DFT results

- V2CrB6 in P6/mmm, (10-10) surface, 8.9 Å film: DFT (PBEsol) density of states N(E) averaged over approximately E$_{F}$ ± 0.2 eV 0.572 states/eV per atom, largest on-site spin moment 0.000 Bohr magnetons
- CeHg in Pm-3m, No. 221, (1 1 0) surface, 8.0 Å thin film: DFT (PBEsol) density of states N(E) averaged over approximately E$_{F}$ ± 0.2 eV 4.997 states/eV per atom, spin polarization ratio near the Fermi energy 78.90 %, largest on-site spin moment 1.057 Bohr magnetons
- Sc$_{2}$Ni$_{6}$Si, (100)-oriented film, about 8 Å thick, orientation given in the ordered crystal's axes, with cobalt in place of the outermost nickel: DFT (PBEsol) density of states N(E) averaged over approximately E$_{F}$ ± 0.2 eV 1.040 states/eV per atom, spin polarization ratio near the Fermi energy -41.87 %, largest on-site spin moment 0.962 Bohr magnetons
- TaIr$_{2}$, (010)-oriented film, with a thickness of about 12 Å: DFT (PBEsol) density of states N(E) averaged over approximately E$_{F}$ ± 0.2 eV 0.637 states/eV per atom
- GdPd$_{2}$Si in Pnma, No. 62, (0 0 1) surface, 8.3 Å thin film: r2SCAN meta-GGA density of states N(E) averaged over approximately E$_{F}$ ± 0.2 eV 0.420 states/eV per atom, spin polarization ratio near the Fermi energy 19.95 %, largest on-site spin moment 7.173 Bohr magnetons
- PtPd$_{2}$Cu in Cmcm, No. 63, (0 0 1) surface, 3.8 Å thin film: DFT (PBEsol) density of states N(E) averaged over approximately E$_{F}$ ± 0.2 eV 1.501 states/eV per atom
- AuAg$_{4}$In, (100)-oriented film, about 13 Å thick, orientation given in the ordered crystal's axes, with nickel in place of the outermost silver: r2SCAN meta-GGA density of states N(E) averaged over approximately E$_{F}$ ± 0.2 eV 0.423 states/eV per atom
- Zr$_{3}$Ir$_{2}$RhGa$_{3}$ in P-62m, No. 189: r2SCAN meta-GGA density of states N(E) averaged over approximately E$_{F}$ ± 0.2 eV 0.467 states/eV per atom
- HfZrAg in I4mm, (100) surface, 8.0 Å film: r²SCAN+D3(BJ)-ATM+SOC density of states N(E) averaged over approximately E$_{F}$ ± 0.2 eV 0.960 states/eV per atom
- YPt$_{2}$Sn in P6$_{3}$/mmc, No. 194, (10-10) surface, 3.9 Å thin film: DFT (PBEsol) density of states N(E) averaged over approximately E$_{F}$ ± 0.2 eV 0.732 states/eV per atom
- TiWB2 in Pmc21, (010) surface, 4.5 Å film: HISS density of states N(E) averaged over approximately E$_{F}$ ± 0.2 eV 0.251 states/eV per atom
- ZrTiPd in P4/mmm, No. 123, (1 0 1) surface, 12.2 Å thin film: HSE06 hybrid DFT density of states N(E) averaged over approximately E$_{F}$ ± 0.2 eV 0.625 states/eV per atom
- MgAg3, (0001) film, about 7 Å thick, with Cd for the outermost Ag: HSE06 hybrid DFT density of states N(E) averaged over approximately E$_{F}$ ± 0.2 eV 0.371 states/eV per atom
- Hf2RuAu6 in C2/m, (100) surface, 12.0 Å film: HSE06 hybrid DFT density of states N(E) averaged over approximately E$_{F}$ ± 0.2 eV 0.356 states/eV per atom
- Nb$_{6}$VPd in I4/mmm, No. 139, (1 0 0) surface, 9.1 Å thin film: HSE06 hybrid DFT density of states N(E) averaged over approximately E$_{F}$ ± 0.2 eV 0.739 states/eV per atom
- Ta$_{3}$Ag$_{2}$, (110)-oriented film, thickness ~7 Å, Cd replacing the outermost Ag atoms: r2SCAN meta-GGA density of states N(E) averaged over approximately E$_{F}$ ± 0.2 eV 0.779 states/eV per atom
- VPt$_{2}$Pd$_{6}$ in Fmmm, No. 69, (1 0 0) surface, 7.7 Å thin film: r²SCAN+SOC density of states N(E) averaged over approximately E$_{F}$ ± 0.2 eV 1.011 states/eV per atom
- Hf$_{4}$NbC$_{2}$N$_{3}$ in Cm, No. 8: vdW-DF3-opt1 density of states N(E) averaged over approximately E$_{F}$ ± 0.2 eV 0.290 states/eV per atom
- ZrPdIn$_{2}$ in Cmcm, No. 63, (1 1 0) surface, 8.1 Å thin film: DFT-LDA density of states N(E) averaged over approximately E$_{F}$ ± 0.2 eV 0.586 states/eV per atom
- B11 TiAg, (1 0 1) surface, 10.8 Å thin film: r2SCAN meta-GGA (remark: doubtful) density of states N(E) averaged over approximately E$_{F}$ ± 0.2 eV 0.738 states/eV per atom
- Pt$_{3}$Cu$_{4}$ in I4/mmm, No. 139, (1 0 0) surface, 4.1 Å thin film: HSE06 hybrid DFT density of states N(E) averaged over approximately E$_{F}$ ± 0.2 eV 0.473 states/eV per atom
- Ni$_{3}$AuSn$_{6}$ in R-3m, No. 166, (11-20) surface, 4.3 Å thin film: DFT (PBEsol) (remark: doubtful) density of states N(E) averaged over approximately E$_{F}$ ± 0.2 eV 0.552 states/eV per atom
- HfAuZn$_{4}$ in P6/mmm, No. 191, (11-20) surface, 4.3 Å thin film: DFT (PBEsol) density of states N(E) averaged over approximately E$_{F}$ ± 0.2 eV 0.631 states/eV per atom
- Sc$_{2}$AsSb in R-3m, No. 166, (11-20) surface, 7.9 Å thin film: DFT (PBEsol) density of states N(E) averaged over approximately E$_{F}$ ± 0.2 eV 0.306 states/eV per atom